Calculated properties

LDA on r2SCAN+rVV10 geometries run on a shorted capacitor of wurtzite Al0.67Sc0.33N (0001) on Pt(111) and under Hf-ended HfN(111), 8 cation planes thick, ordered alloy with zigzag chains of the rarer cation, fcc Pt and rock-salt HfN strained to fit the film, abrupt single-domain model, polarized away from the top interface (remark: not checked against measurements) finished: out-of-plane electric field in the film (negative if it opposes the polarization) = 6.9 MV/cm
PBE0-D3(BJ)/SMD//B3LYP-D4 run on aqueous oxidation of the Si-Si bond of SiH(OH)-SiH2 in the ring SiH(OH)(SiH2)5 (a cluster model of amorphous silicon) by peracetic acid, stepwise oxidative pathway, 1 M etchant, 3 added explicit waters (remark: this method missed its lab check) finished: Gibbs energy of the reactant complex relative to the separated reactants (25 °C) = 14.5 kJ/mol, Gibbs energy of the intermediate relative to the separated reactants (adduct, 25 °C) = 66.1 kJ/mol, Gibbs energy of the second transition state relative to the separated reactants (Si-O forms, Si-Si breaks and O-O breaks, 25 °C) = 70.9 kJ/mol, Gibbs energy of the product complex relative to the separated reactants (25 °C) = -481.9 kJ/mol
DFT-PBEsol run on clean Mo(110) surface, band of the antisymmetric C-H stretch of CH3 bonded to C (one mode per cell) at the reacting site before the step Et* → CH2=CH2* + H* (earlier: Et is adsorbed alone), in-plane cell area of 1.1 nm² (remark: not checked against measurements) finished: infrared intensity (per cell, field normal to the surface) = 0.0 km/mol
DFT-HSE06 run on wurtzite gallium(III) nitride (space group P6₃mc), gallium-site lithium, neutral defect with 2 unpaired electrons (remark: from a small supercell, whose images affect the defect strongly; rough, as its distortion may be an artifact of one k-point) finished: distance from Li to N (the nearest N) = 1.92 Å, stretching force constant between Li and N (the nearest N) = 3.8 eV/Å², distance from Li to N (the 2nd nearest N) = 1.94 Å, stretching force constant between Li and N (the 2nd nearest N) = 3.0 eV/Å², distance from Li to N (the 3rd nearest N) = 2.21 Å, stretching force constant between Li and N (the 3rd nearest N) = 0.3 eV/Å²
transition-state theory with Eckart tunneling on PBE0-D3(BJ)//ωB97X-D3(BJ) run on gas-phase reaction Hf(CH3O)(MeCp)2(CH3) + SiH3NHSiH3 → Hf(N(SiH3)2)(CH3O)(MeCp)2 + CH4, second reactant: a molecular model of an imide bridge; surface modeled: silicon nitride (remark: not checked against measurements) finished: log10 of the rate constant in cm³ molecule⁻¹ s⁻¹ (100 °C, high-pressure limit) = -26.7, log10 of the rate constant in cm³ molecule⁻¹ s⁻¹ (200 °C, high-pressure limit) = -24.7, log10 of the rate constant in cm³ molecule⁻¹ s⁻¹ (300 °C, high-pressure limit) = -23.3, log10 of the rate constant in cm³ molecule⁻¹ s⁻¹ (400 °C, high-pressure limit) = -22.3
r2SCAN with half a core hole run on amorphous In-Ga-Zn oxide (In:Ga:Zn = 1:1:4), O atom (neighbours Ga at 1.82 Å (which has 4 O), Zn at 1.88 Å (4 O), Zn at 1.96 Å (4 O)), defect-free, quenched sample 6, 1 eV broadening, energy scale calibrated to ZnO's measured peak (remark: not checked against measurements; a learned potential made the glass) finished: peak cross-section of the O K-edge absorption (1st of 2 peaks) = 0.63 Mb, peak cross-section of the O K-edge absorption (2nd of 2 peaks) = 1.36 Mb
HSE06 on r2SCAN geometries run on a-InGaZnO (In:Ga:Zn = 3:1:1), O atom (bonded to 2 In and 1 Ga; 2.56 Å from the defect) at an O vacancy holding one H (charge +1; as H on metal; the missing O was bonded to 2 In, 1 Ga and 1 Zn; nearest metals Ga at 1.7 Å, In at 2.2 Å, In at 2.3 Å, Zn at 2.7 Å and Ga at 3.2 Å) (remark: such values missed their lab check; a learned potential made the glass; includes a lasting rearrangement of the glass) finished: quadrupole coupling C_Q of ¹⁷O = 5.87 MHz
DFT-r2SCAN run on a regular As-As bond with added 2 H near the interface of Al2O3 on As-terminated In0.5Ga0.5As(001), 1.2 Å into the In0.5Ga0.5As from interface 2, the lower As-terminated (001) face of In0.5Ga0.5As against Al2O3 (remark: one site in one model; a lower state of another sort isn't counted; not checked against measurements) finished: binding energy (positive if bound) relative to 2 separate atoms of interstitial H 9.1 Å into the In0.5Ga0.5As (Fermi level at the VBM of In0.5Ga0.5As) = 2.12 eV, binding energy (positive if bound) relative to 2 separate atoms of interstitial H 9.1 Å into the In0.5Ga0.5As (Fermi level at mid-gap of In0.5Ga0.5As) = 2.31 eV, binding energy (positive if bound) relative to 2 separate atoms of interstitial H 9.1 Å into the In0.5Ga0.5As (Fermi level at the CBM of In0.5Ga0.5As) = 2.50 eV
harmonic transition-state theory on RPBE//rev-vdW-DF2 run on reaction Pt(CH3)3(Cp)* → Pt(CH3)2(Cp)* + CH3* on Si-terminated PtSi(011) (axes b < a < c) precovered with 15.8 Si per nm², in-plane cell area 1.58 nm² (remark: the surface itself rearranges; the search may have missed a lower arrangement of the layer; may be too fast, as any rise to the separated fragments isn't counted; the reactant is unbound in this method, so this means little) finished: log10 of the forward rate constant in s⁻¹ (200 °C) = 7.0, log10 of the forward rate constant in s⁻¹ (300 °C) = 8.0, log10 of the forward rate constant in s⁻¹ (400 °C) = 8.8
DFT-r2SCAN run on α-In₂Se₃-type Ga₂S₂Se QL, atomic order S-Ga-Se-Ga-S (bottom first), in a form that is polar, but stacked as AbBaC, on its own relaxed lattice (remark: not checked against measurements) finished: energy relative to the polar form = -0.13 meV per 5-atom cell
r2SCAN+rVV10 on rev-vdW-DF2 geometries run on bare Ti(0001), ordered monolayer of the carboxylic acid C5H10O2 (R-COOH → RCOO* + ½ H2, R = butyl), 3.85 molecules per nm², 2 per cell (remark: this kind of calculation missed its lab check; r2SCAN+rVV10's magnetism here may be an artefact; such changes were mostly too negative; a carboxylate has bent over, and binds through its carbon too; without spin, though the layer may be magnetic) finished: change in work function on coating = -1.78 eV
LAK on r2SCAN geometries run on Ga₂O₃ in the amorphous state, O atom (of a hydroxyl; neighbours Ga at 1.90 Å (which has 5 O), Ga at 2.04 Å (6 O); H at 1.000 Å; 1.0 Å from the defect) at interstitial H (charge -1; as a hydroxyl; nearest metals Ga at 2.4 Å, Ga at 2.4 Å, Ga at 2.6 Å, Ga at 2.6 Å and Ga at 2.6 Å) (remark: such values missed their lab check; a learned potential made the glass; metals trap two of the electrons; includes a lasting rearrangement of the glass) finished: quadrupole coupling C_Q of ¹⁷O = -4.14 MHz, field-gradient asymmetry η = 0.29
RPBE run on Si diffusion along the Σ3(111)[1-10] symmetric tilt GB in fcc Ir (remark: the same calculation in r2SCAN missed its lab check) finished: migration barrier of the pair of substitutional Si and a vacancy on Ir sites (along [1-10]) = 1.54 eV, migration barrier of the pair of substitutional Si and a vacancy on Ir sites (along [11-2]) = 1.54 eV
r2SCAN+rVV10 run on amorphous GeO2, reaction Ge-O + HBr → Ge-Br + H-O of one molecule with one Ge-O bond, at one 1.75 Å bond picked for a low transition state, with the attacked Ge bonded to 4 O, and the leaving O to 2 Ge at an angle of 127° to the bond, with the molecule beside it, before it reacts (remark: a learned potential made the glass) finished: Bader charge of the attacked Ge = 2.51 e, Bader charge of the leaving O = -1.24 e, Bader charge of the molecule's Br = -0.19 e, Bader charge of the transferred H = 0.20 e
r2SCAN+rVV10//rev-vdW-DF2 run on reaction Al(N(CH3)2)* + H* → Al* + HN(CH3)2* on Al-terminated D023-ZrAl3(110) (remark: this method puts whole depositions too far uphill) finished: reaction energy (each species adsorbed separately) = 0.07 eV
DFT-r2SCAN run on lithium- and tantalum-codoped wurtzite GaN, with 4.17% and 4.17% of cation sites occupied, respectively, zero stress, single Ga₄₄Li₂Ta₂N₄₈ SQS, lowest-energy unconstrained switching path found, 48 f.u. reversed (remark: not checked against measurements) finished: switching barrier = 99.7 meV per formula unit
G0W0@ωB97X-D3(BJ)//ωB97X-D3(BJ) run on gaseous CBr2I2, name: dibromodiiodomethane finished: binding energy of occupied level 7 (counted from the highest, with levels of like energy grouped) = 11.6 eV, binding energy of occupied level 8 (counted from the highest, with levels of like energy grouped) = 14.4 eV, binding energy of occupied level 9 (counted from the highest, with levels of like energy grouped) = 14.8 eV, binding energy of occupied level 10 (counted from the highest, with levels of like energy grouped) = 18.8 eV
HISS run on InGaZnO₄ (IGZO) (space group P2/m), oxygen self-interstitial next to indium-site tin, ordered-cation cell, In site, coordination number 6 (O), d_avg = 2.19 Å, M = 1 μB (q = 0), M = 0 μB (q = -1) (remark: one charge is never the lowest (negative U); it has rearranged away from the named sites; the pair isn't bound at some charges) finished: mass-weighted displacement ΔQ between the charge states (0/-1) = 8.46 amu^½ Å, largest displacement of an atom between the charge states (0/-1) = 1.27 Å
HSE06 on r2SCAN geometries run on a-InGaZnO (In:Ga:Zn = 2:3:1), Zn atom (bonded to 4 O at 1.94 to 2.01 Å), quenched structure 8, no defects (remark: such values missed their lab check; a learned potential made the glass) finished: quadrupole coupling C_Q of ⁶⁷Zn = 15.4 MHz
DFT-r2SCAN run on amorphous In-Ga-Zn oxide (In:Ga:Zn = 3:2:1), Ga atom (neighbours O at 1.84, 1.85 and 1.87 Å; nearest metal In at 2.89 Å; 1.88 Å from the defect) with the most spin in its sphere at an O vacancy with one H 3.4 Å away (charge 0; as H on metal; the missing O was bonded to 2 In and 2 Ga; the metals nearest to the vacant site are Ga at 1.9 Å, In at 2.0 Å, Zn at 2.2 Å, Ga at 2.9 Å and Zn at 3.7 Å) (remark: not checked against measurements; a learned potential made the glass; this method's Ga and In couplings were 30 to 70% too small in two measured radicals; the isotropic part lacks core polarization; this form is never the stable one in HSE06) finished: isotropic ⁶⁹Ga hyperfine coupling = 1393 MHz, principal ⁶⁹Ga hyperfine value (smallest in size) = 1336 MHz, principal ⁶⁹Ga hyperfine value (middle in size) = 1340 MHz, principal ⁶⁹Ga hyperfine value (largest in size) = 1502 MHz
optB88-vdW//rev-vdW-DF2 run on the reaction TaI5* → TaI4* + I* on Al-terminated Al3Ta(110) precovered with 3.6 CH3CH(CH2)CH3 per nm², 1.4 nm² cell (remark: the same calculation in rev-vdW-DF2 missed its lab check on clean surfaces' barriers; the layer rearranges into a higher form than its reference, and a lower one may exist) finished: activation barrier from the adsorbed reactant = 0.05 eV
ωB97M-V/C-PCM//B3LYP-D4 run on wet-etch step in which aqueous HF₂⁻ and NH₄⁺ together break the Sn-O bond of the SnO₂ model Sn(OH)₃-OSn(OH)₃, pathway with the new ligand coordinating to the metal first, 3 additional explicit waters, preformed etchant complex at 1 mol/L (remark: this method missed its lab check; the change with temperature is unreliable; the metal has fewer neighbors than in many solids, so may react far more easily than its film; the metal may hold too few waters; ωB97M-V's barriers on metals are below measured ones; forms with a further bridge, which can be much lower, were left out) finished: log10 of the Eyring rate per bond in s⁻¹ (80 °C, 1 mol/L of preassociated etchant) = 5.7
rev-vdW-DF2 run on α-cristobalite SiO₂(101) at a coverage of 4.9 NH₂ nm⁻², band of the antisymmetric Hf-Cl stretch of Cl bonded to Hf (mixed with the symmetric Hf-N stretch of NH2 bonded to Hf and Si; one mode per cell) at the reacting site after the step N-H* + HfCl4 → N-HfCl3* + HCl, in-plane cell area of 1.6 nm² (remark: such values missed their lab check in r2SCAN+rVV10; one of several forms of this termination; the product may have lower forms; less sure, as it couples to atoms that were held) finished: harmonic wavenumber = 306 cm-1
DFT-PBEsol run on MgO (space group Fm-3m), Cd migration by the vacancy mechanism, path: the lowest for long-range travel, on Mg's site, paired with a vacancy of Mg, charge -2 (remark: not checked against measurements) finished: migration barrier = 1.98 eV, migration volume (positive if pressure raises the barrier) = 5.4 Å³, slope of the migration barrier with tensile biaxial strain in the (001) plane (minimum over orientations) = -124 meV/%, slope of the migration barrier with tensile biaxial strain in the (001) plane (maximum over orientations) = -47 meV/%, slope of the migration barrier with tensile strain under uniaxial stress along [110] (minimum over orientations) = -142 meV/%, slope of the migration barrier with tensile strain under uniaxial stress along [110] (maximum over orientations) = 26 meV/%
PBEsol on HSE06 geometries run on diamond-cubic germanium, zinc interstitial, at the measured lattice, charge +1, spin 1/2, about Td symmetry, nucleus: Zn with 10 Ge at 2.56 to 2.88 Å, part of the defect and with the most spin (remark: probably depends on the cell's size) finished: quadrupole coupling eQVzz/h of ⁶⁷Zn = 0.00 MHz, net spin on the atom (in its Voronoi cell) = 0.189 electrons
rev-vdW-DF2 run on reaction Al(CH3)3* → Al(CH3)2* + CH3* on Al-terminated RuAl(100) precovered with 1.9 dmbd per nm², 1.61 nm² cell, dmbd: 2,3-dimethylbutadiene (remark: this method missed its lab check on clean surfaces' barriers) finished: activation barrier from the adsorbed reactant = 1.15 eV, energy of the transition state relative to the gas-phase reactant = 0.04 eV
DFT-r2SCAN run on amorphous In-Zn oxide (In:Zn = 1:1), In atom (bonded to 4 O; to 5 O without the defect; 2.17 Å from the defect) at an O vacancy (charge +2; the missing O was bonded to 1 In and 2 Zn; nearest metals Zn at 2.0 Å, Zn at 2.1 Å, In at 2.2 Å, Zn at 3.4 Å and Zn at 3.6 Å) (remark: not checked against measurements; a learned potential made the glass; without the cell's charged background, about 0.2 eV higher per unit of positive charge; with the core hole its sign may differ) finished: initial-state In 1s binding-energy shift (relative to its element's mean in the defect-free film) = 0.59 eV, initial-state In 1s binding-energy shift (relative to the same atom without the defect) = 0.70 eV
PBEsol ΔSCF on r2SCAN+rVV10 geometries run on TiO₂(001) (anatase, hydroxylated, terminal OH at 4.7 nm⁻²), Ga atom (in C2H6Ga; bonded to 2 C, and to 2 O of the surface) of the adsorbed product of the step O-H* + GaMe3 → O-GaMe2* + CH4, at a coverage of 0.78/nm² (remark: not checked against measurements; the real surface's full reconstruction is left out; the product may have lower forms) finished: core-level Ga 2p3/2 binding-energy shift (relative to Ga bonded to 3 C in gaseous GaMe3) = -0.96 eV
r2SCAN + Boltzmann transport with a constant mean free path run on Nb₇B₄C₄ (space group Immm), relaxed using the r2SCAN functional, a the shortest axis and c the longest (remark: not checked against measurements) finished: transverse orbital magnetoresistance Δρ/ρ (averaged over three axes, with field times mean free path at 100 T nm) = 3.9 %, transverse orbital magnetoresistance Δρ/ρ (averaged over three axes, with field times mean free path at 1000 T nm) = 94 %, longitudinal orbital magnetoresistance Δρ/ρ (averaged over three axes, with field times mean free path at 100 T nm) = 2.0 %, longitudinal orbital magnetoresistance Δρ/ρ (averaged over three axes, with field times mean free path at 1000 T nm) = 25 %
DD-r2SCAN run on diamond cubic silicon (space group Fd-3m), gallium-vacancy complex, ground-state structure at each charge state q (remark: the spin is unsure) finished: lowest principal value of the elastic dipole (positive if it expands the crystal) (charge -1, Fermi level at the valence band top) = -8.9 eV, middle principal value of the elastic dipole (positive if it expands the crystal) (charge -1, Fermi level at the valence band top) = -2.6 eV, highest principal value of the elastic dipole (positive if it expands the crystal) (charge -1, Fermi level at the valence band top) = -2.6 eV
DFT-r2SCAN run on SiC (space group P63mc), wurtzite structure, in shear on (0001) along [1-100], other stresses relaxed finished: true shear stress (at 21% shear strain) = 29.7 GPa, true shear stress (at 24.5% shear strain) = 32.8 GPa, true shear stress (at 28% shear strain) = 35.3 GPa, true shear stress (at 31.5% shear strain) = 36.7 GPa, true shear stress (at 33.2% shear strain) = 36.6 GPa, true shear stress (at 35% shear strain) = 33.9 GPa
HISS + one-dimensional multiphonon theory with HSE06 coupling run on zinc-blende indium(III) phosphide, indium-site tantalum, M_tot = 1 μ_B at q = +1, M_tot = 2 μ_B at q = 0 (remark: other routes probably dominate; depends on where the coupling is taken; such values missed their lab check badly, and real capture can be far faster) finished: direct multiphonon capture cross-section at 300 K (electron capture at charge +1) = 3.5e-24 cm²